Simulation summary

With DFT-HSE06, we obtain for thulium substituting for zinc in MgZn2Te3 in Cc (site 4a at 0.0 0.25 0.5) (remark: 4f levels left out) a transition level above valence band (+1/-1) of 2.11 eV and a transition level below conduction band (+1/-1) of 0.48 eV.
With DFT-HSE06, we obtain for tin substituting for indium paired with interstitial hydrogen in CuAu-type In0.5Ga0.5As (an ordered alloy) a transition level above valence band (+2/0) of 0.50 eV and a transition level below conduction band (+2/0) of 0.13 eV.
Calculations on chromium substituting for beryllium in BeSiAsP in I2_12_12_1 with r²SCAN with HSE06 band edges yield a transition level above valence band (+1/0) of 0.76 eV, a transition level below conduction band (+1/0) of 0.77 eV, a transition level above valence band (0/-1) of 1.37 eV and a transition level below conduction band (0/-1) of 0.16 eV.
Calculations on an oxygen-site vacancy in Na2PdO2 in Immm with DD-RSH-CAM yield a transition level above valence band (0/-1) of 3.30 eV and a transition level below conduction band (0/-1) of 1.55 eV.
With r²SCAN with HSE06 band edges, we obtain for a gallium-site vacancy in BaGa(BO3)F2 in P6_3/m a transition level above valence band (+3/+2) of 0.00 eV, a transition level below conduction band (+3/+2) of 7.21 eV, a transition level above valence band (+2/+1) of 0.96 eV, a transition level below conduction band (+2/+1) of 6.25 eV, a transition level above valence band (+1/0) of 0.97 eV and a transition level below conduction band (+1/0) of 6.24 eV.
With r²SCAN with HSE06 band edges, we obtain for iron substituting for lithium in Li4GeO4 in Cmcm (site 8g at 0.15 0.27 0.25) a transition level above valence band (+2/+1) of 1.91 eV, a transition level below conduction band (+2/+1) of 4.28 eV, a transition level above valence band (+1/0) of 4.49 eV, a transition level below conduction band (+1/0) of 1.71 eV, a transition level above valence band (0/-1) of 5.62 eV and a transition level below conduction band (0/-1) of 0.57 eV.
With r²SCAN with HSE06 band edges, we obtain for magnesium substituting for copper in CuGeAsS in R3m a transition level above valence band (+1/0) of 0.37 eV and a transition level below conduction band (+1/0) of 0.02 eV.
Calculations on calcium substituting for lanthanum in rock-salt LaP with DFT-HSE06 yield a transition level above valence band (0/-1) of 0.00 eV and a transition level below conduction band (0/-1) of 0.13 eV.
With DFT-HSE06, we obtain for an antimony-site vacancy in BaNbSbO6 in P-31c a transition level above valence band (0/-1) of 2.21 eV, a transition level below conduction band (0/-1) of 2.00 eV, a transition level above valence band (-1/-2) of 2.82 eV, a transition level below conduction band (-1/-2) of 1.39 eV, a transition level above valence band (-2/-3) of 3.29 eV and a transition level below conduction band (-2/-3) of 0.91 eV.
Calculations on potassium substituting for barium in BaAlNbO5 in C2/c with DFT-HSE06 (remark: further charges may be stable) yield a transition level above valence band (+1/0) of 0.56 eV, a transition level below conduction band (+1/0) of 3.92 eV, a transition level above valence band (0/-1) of 0.79 eV and a transition level below conduction band (0/-1) of 3.69 eV.
Calculations on a tantalum interstitial in LaTaO4 in Cmc2_1 with DFT-HSE06 (remark: The perfect crystal gains by a distortion that a defect or a carrier set off in another calculation, so it is probably unstable at 0 K, and these numbers are for the undistorted form) yield a transition level above valence band (+5/+4) of 4.21 eV, a transition level below conduction band (+5/+4) of 0.76 eV, a transition level above valence band (+4/+2) of 4.32 eV, a transition level below conduction band (+4/+2) of 0.64 eV, a transition level above valence band (+2/+1) of 4.39 eV and a transition level below conduction band (+2/+1) of 0.57 eV.
With DFT-HSE06, we obtain for Al vacancy in Ga3AlSb4 in P-43m a transition level above valence band (-1/-2) of 0.36 eV, a transition level below conduction band (-1/-2) of 0.70 eV, a transition level above valence band (-2/-3) of 0.53 eV and a transition level below conduction band (-2/-3) of 0.53 eV.
With DFT-r2SCAN, we obtain for aluminum substituting for zirconium paired with magnesium substituting for zirconium in monoclinic ZrO2 in P2_1/c (remark: the host may rearrange around Al_Zr–Mg_Zr(+2); the host may rearrange around Al_Zr–Mg_Zr(+1)) a transition level above valence band (+2/+1) of -0.29 eV.
With r²SCAN+rVV10 with HSE06 band edges, we obtain for a zirconium-site vacancy in Cs2Ac2ZrSe6 in C2/m (remark: further charges may be stable) a transition level above valence band (+2/0) of 0.89 eV, a transition level below conduction band (+2/0) of 1.79 eV, a transition level above valence band (0/-3) of 1.42 eV, a transition level below conduction band (0/-3) of 1.26 eV, a transition level above valence band (-3/-4) of 1.76 eV and a transition level below conduction band (-3/-4) of 0.92 eV.
Calculations on Nb on Cu's site in CuNbS3 in Pnma with DFT-HSE06 (remark: further charges may be stable) yield a transition level above valence band (+3/+1) of 0.50 eV, a transition level below conduction band (+3/+1) of 0.52 eV, a transition level above valence band (+1/0) of 0.71 eV and a transition level below conduction band (+1/0) of 0.31 eV.
With r²SCAN+rVV10 with HSE06 band edges, we obtain for nitrogen substituting for selenium in HgCd2Se3 in Cc (site 4a at 0.37 0.25 0.63) a transition level above valence band (0/-1) of 0.04 eV and a transition level below conduction band (0/-1) of 0.90 eV.